DFT results

| Crystal | Space group | Case | Functional | Result |
|---|---|---|---|---|
| Hf₂Pd | #139 | +1% biaxial strain in the (001) plane | r2SCAN meta-GGA | ρ0λ within the basal plane 11.99 10⁻¹⁶ Ω m²; (ρλ)_c 13.07 10⁻¹⁶ Ω m²; E_strained − E_unstrained 2.288 meV per atom; mean in-plane stress σ∥ (positive = tensile) 1.904 GPa |
| merenskyite (palladium ditelluride) | - | -1.2% biaxial strain in the (0001) plane | DFT (PBEsol) | ρ0λ within the basal plane 12.57 10⁻¹⁶ Ω m²; (ρλ)_c 13.04 10⁻¹⁶ Ω m²; E_strained − E_unstrained 2.627 meV per atom; mean in-plane stress σ∥ (positive = tensile) -1.486 GPa |
| sudburyite (palladium antimonide) | - | - | DFT (PBEsol) | ρ0λ within the basal plane 9.779 10⁻¹⁶ Ω m²; (ρλ)_c 10.45 10⁻¹⁶ Ω m² |
| rock-salt SnAs | Fm-3m | +2% uniaxial strain along [001] | r2SCAN meta-GGA | ρ0λ within the basal plane 9.581 10⁻¹⁶ Ω m²; (ρλ)_c 9.788 10⁻¹⁶ Ω m²; E_strained − E_unstrained 4.102 meV per atom; σ_uniaxial (tensile > 0) 2.662 GPa |